## MnP4 in Cc
r²SCAN with HSE06 band edges results
p-type limit of EF − EV: -0.47 eV
n-type doping limit (E_CBM − EF): -0.32 eV

## ordered Sr0.25Ca0.75O in Pm-3m
r²SCAN with HSE06 band edges results
remark: only lower bounds
p-type limit of EF − EV: -0.01 eV
n-type doping limit (E_CBM − EF): 0.06 eV

## C18H6F6N2O4 in P21/c
r²SCAN+rVV10 with HSE06 band edges results
p-type limit of EF − EV: 1.23 eV
n-type doping limit (E_CBM − EF): 0.98 eV

## NaW2O5(AsO4) in P212121
r²SCAN with HSE06 band edges results
p-type limit of EF − EV: 2.49 eV

## Sn(PF6)F in P1
r²SCAN+rVV10 with HSE06 band edges results
remark: only lower bounds
p-type limit of EF − EV: 1.78 eV

## B6As in R-3m
r²SCAN with HSE06 band edges results
p-type limit of EF − EV: -0.89 eV
n-type doping limit (E_CBM − EF): 0.14 eV

## O3-NaRhO2 in R-3m
r²SCAN with HSE06 band edges results
remark: only lower bounds
p-type limit of EF − EV: -2.42 eV
n-type doping limit (E_CBM − EF): 1.08 eV

## potassium sodium beryllium oxide (K2Na4Be2O5) in P42/mnm
r²SCAN with HSE06 band edges results
remark: only lower bounds
p-type limit of EF − EV: -0.21 eV
n-type doping limit (E_CBM − EF): 0.26 eV

## GeSb2Te4 (GST124) in R3m
r²SCAN+rVV10 with HSE06 band edges results
remark: Its two limits cross in one growth, so at every Fermi level some native defect's formation energy is below zero, and by these energies the crystal would disorder or decompose in that growth
p-type limit of EF − EV: -0.11 eV
n-type doping limit (E_CBM − EF): 0.67 eV

## Mg2Si2As3P in C2
r²SCAN with HSE06 band edges results
p-type limit of EF − EV: 0.11 eV
n-type doping limit (E_CBM − EF): -0.01 eV

## Ag2HgGeTe2S2 in C2
r²SCAN+rVV10 with HSE06 band edges results
p-type limit of EF − EV: 0.18 eV
n-type doping limit (E_CBM − EF): 0.10 eV

## lutetium titanium oxide (Lu2Ti4O11) in C2/c
r²SCAN with HSE06 band edges results
remark: only lower bounds
p-type limit of EF − EV: 1.89 eV
n-type doping limit (E_CBM − EF): 0.00 eV

## aluminum molybdenum oxide (Al2MoO6) in P42/mnm
r²SCAN with HSE06 band edges results
remark: only lower bounds
p-type limit of EF − EV: 1.46 eV
n-type doping limit (E_CBM − EF): -0.57 eV

## rubidium sodium holmium fluoride (Rb2NaHoF6) in I4/m
r²SCAN with HSE06 band edges results
remark: only lower bounds
p-type limit of EF − EV: 0.93 eV
n-type doping limit (E_CBM − EF): 0.44 eV

## barium lanthanum scandium oxide (BaLa2Sc2O7) in P42/mnm
r²SCAN with HSE06 band edges results
p-type limit of EF − EV: 0.91 eV
n-type doping limit (E_CBM − EF): 0.42 eV

## γ-magnesium orthogermanate
r²SCAN with HSE06 band edges results
p-type limit of EF − EV: 1.38 eV
n-type doping limit (E_CBM − EF): 0.12 eV

## CdZnSe2 in P-4m2
r²SCAN+rVV10 with HSE06 band edges results
p-type limit of EF − EV: -0.31 eV
n-type doping limit (E_CBM − EF): -0.50 eV

## ekanite (Ca2ThSi8O20)
r²SCAN with HSE06 band edges results
p-type limit of EF − EV: 1.68 eV

## o'-phosphorus pentoxide in Pnma
r²SCAN+rVV10 with HSE06 band edges results
remark: only lower bounds
p-type limit of EF − EV: 0.97 eV

## BaSr2AlO4F in I4/mcm
r²SCAN with HSE06 band edges results
remark: only lower bounds
p-type limit of EF − EV: 0.40 eV
n-type doping limit (E_CBM − EF): 1.80 eV

## terbium holmium sulfide (TbHo3S6) in P21/m
r²SCAN with HSE06 band edges results
p-type limit of EF − EV: -0.12 eV
n-type doping limit (E_CBM − EF): -0.98 eV

## B1 cadmium sulfide
r²SCAN with HSE06 band edges results
p-type limit of EF − EV: 0.12 eV
n-type doping limit (E_CBM − EF): -0.85 eV

## Sr2TiO(PO4)2 in Cc
r²SCAN with HSE06 band edges results
remark: only lower bounds
p-type limit of EF − EV: 1.77 eV
n-type doping limit (E_CBM − EF): -0.11 eV

## Li2ScIO6 in R3
r²SCAN with HSE06 band edges results
remark: only lower bounds
p-type limit of EF − EV: 1.77 eV
n-type doping limit (E_CBM − EF): 1.58 eV